Calculated properties

Formula	System	Functional	Remark	Residual energy change ΔE (relaxed slab and departed species at rest minus unperturbed slab and free projectile) [eV]
adsorbate-free buckled-dimer Si(100)-p(2×2) surface	one impact of a neutral 25 eV C atom, arriving at 90° to the surface plane, directed at a point 0.1 Å from the highest silicon atom, line of approach 0.10 Å from top Si and 1.82 Å from Si 1.4 Å down from the top, target at 0 K	r²SCAN	not checked against measurements; not converged with the k-mesh; one trajectory, not a mean	4.84